Simulation summary

When an N atom (bonded to 2 C and Si, and to W of the surface) of intact adsorbed trimethyl(pyrrolidino)silane on adsorbate-free W (110) facet (θ = 0.88 nm⁻²) is calculated with RPBE ΔSCF on r2SCAN+rVV10 geometries (remark: its lab check passed, but had no case like this), the N 1s core-level binding energy relative to EF (calibrated against one experimental peak) is 399.34 eV.

We ran PBEsol ΔSCF on r2SCAN+rVV10 geometries on an N atom (in C16H41HfN4; bonded to 2 C and Hf; one of 3 alike) of reacted Hf(NEt2)4 (turned into C16H41HfN4 (with H from the slab, on O)) on amorphous Al2O3 with a surface OH density of 7.2 nm⁻² (θ = 0.45 nm⁻²) (remark: its lab check passed, but had no case like this; one small patch, and a learned potential made the glass; the surface is metastable, as it has a lower form; other products may be lower) and found that its BE(N 1s) relative to E_vac of the surface prior to adsorption (single-line experimental calibration) is 402.41 eV.

When an added N atom (bonded to 3 C at 1.57 to 1.58 Å; 1.1 Å into the 4H-SiC from the interface at the Si face (0001) of 4H-SiC) at a Si dangling bond (backed by three C) with N in place of the Si (charge 0; 1.1 Å into the 4H-SiC from the interface at the Si face (0001) of 4H-SiC) in a stack of SiO2 on the polar faces of 4H-SiC is calculated with HSE06 ΔSCF (remark: atoms' shifts narrowly missed their lab check; one small model of the interface), the N 1s core-electron binding energy (CEBE) from the 4H-SiC VBM, with one-line calibration to experiment is 397.57 eV.

We ran HSE06 ΔSCF on r2SCAN+rVV10 geometries on a surface N atom (bonded to 2 Si, and to W of the adsorbate; level with the adsorbate-free surface's top heavy atom; one of 2 alike) beside reacted WF6 (split into F4W (on N) and 2 × F (on Si)) on bare β-Si3N4(10-10) (coverage 0.76 per nm²) (remark: its lab check passed, but had no case like this; other products may be lower; less sure, as electrons probably drifted into a level that the hole pulls down) and found that its BE(N 1s) relative to E_vac of the surface prior to adsorption (single-line experimental calibration) is 403.21 eV and its N 1s relative binding energy (substrate line set to zero) is -0.38 eV.

When an N atom (bonded to 5 Cu of the surface) of adsorbed atomic N on adsorbate-free Cu (100) facet (θ = 0.99 nm⁻²) is calculated with RPBE ΔSCF on r2SCAN+rVV10 geometries, the N 1s core-level binding energy relative to EF (calibrated against one experimental peak) is 396.47 eV.

When an N atom (in C6H18N3Sn; bonded to 2 C and Sn; one of 3 alike) of the adsorbed product of the step O-H* + Sn(NMe2)4 → O-Sn(NMe2)3* + HNMe2 on amorphous SiO2 with a surface OH density of 4.1 nm⁻² (θ = 0.69 nm⁻²) is calculated with HSE06 ΔSCF on r2SCAN+rVV10 geometries (remark: its lab check passed, but had no case like this; one small patch, and a learned potential made the glass; the surface is metastable, as it has a lower form; the product may have lower forms), the BE(N 1s) relative to E_vac of the surface prior to adsorption (single-line experimental calibration) is 404.04 eV.

We ran r2SCAN ΔSCF on r2SCAN+rVV10 geometries on an N atom (in H3N2; bonded to 2 H and N, and to Ga of the surface) of the adsorbed product of the step N2H4 → NHNH2* + H* (N2H4 dissociates at a bond to H) on clean GaAs(110) (θ = 0.74 nm⁻²) (remark: its lab check passed, but had no case like this; the product may have lower forms) and found that its BE(N 1s) relative to E_vac of the surface prior to adsorption (single-line experimental calibration) is 405.29 eV.

When an N atom (in C10H30N5Ta; bonded to 2 C and Ta; one of 3 alike) of reacted Ta(NMe2)5 (split into C8H24N4Ta (on Hf and O) and C2H6N (on Hf)) on bare (001) surface of monoclinic HfO2 (θ = 0.95 nm⁻²) is calculated with r2SCAN ΔSCF on r2SCAN+rVV10 geometries (remark: its lab check passed, but had no case like this; the surface is metastable, as it has a lower form; includes a rearrangement of the slab; other products may be lower), the BE(N 1s) relative to E_vac of the surface prior to adsorption (single-line experimental calibration) is 403.37 eV.